Calculated properties

According to r2SCAN+rVV10, amorphous In71Sn18Al11 oxide (remark: a learned potential made the glass) has a specific heat capacity in the harmonic approximation at 100 K of 0.166 J/g·K, a specific heat capacity in the harmonic approximation at 150 K of 0.244 J/g·K, a specific heat capacity in the harmonic approximation at 200 K of 0.304 J/g·K, a specific heat capacity in the harmonic approximation at 250 K of 0.348 J/g·K, a specific heat capacity in the harmonic approximation at 300 K of 0.380 J/g·K and a specific heat capacity in the harmonic approximation at 400 K of 0.421 J/g·K.
At the r2SCAN+rVV10 level, amorphous Hf55Si45 oxide (remark: a learned potential made the glass) shows a specific heat capacity in the harmonic approximation at 100 K of 0.144 J/g·K, a specific heat capacity in the harmonic approximation at 150 K of 0.216 J/g·K, a specific heat capacity in the harmonic approximation at 200 K of 0.274 J/g·K, a specific heat capacity in the harmonic approximation at 250 K of 0.320 J/g·K, a specific heat capacity in the harmonic approximation at 300 K of 0.357 J/g·K and a specific heat capacity in the harmonic approximation at 400 K of 0.408 J/g·K.
At the r2SCAN+rVV10 level, a-Ge15Sb13Te72 (remark: a learned potential made the glass) shows a specific heat capacity in the harmonic approximation at 500 K of 0.208 J/g·K and a specific heat capacity in the harmonic approximation at 600 K of 0.209 J/g·K.
According to DFT (r2SCAN), amorphous Co55Fe31B14 alloy (remark: a learned potential made the glass) has a specific heat capacity in the harmonic approximation at 100 K of 0.231 J/g·K, a specific heat capacity in the harmonic approximation at 150 K of 0.324 J/g·K, a specific heat capacity in the harmonic approximation at 200 K of 0.377 J/g·K, a specific heat capacity in the harmonic approximation at 250 K of 0.409 J/g·K, a specific heat capacity in the harmonic approximation at 300 K of 0.430 J/g·K and a specific heat capacity in the harmonic approximation at 400 K of 0.453 J/g·K.